Task: estimate the r²SCAN with semicore states result for a Zn atom (bonded to 4 O at 1.91 to 2.14 Å) in a-InGaZnO4 (cooling rate 270 K/ps) (quenched sample no. 2, free of defects) (remark: such values missed their lab check; a learned potential made the glass; the sign means little, as η is near 1).
Answer: ⁶⁷Zn NMR quadrupolar coupling parameter C_Q 26.2 MHz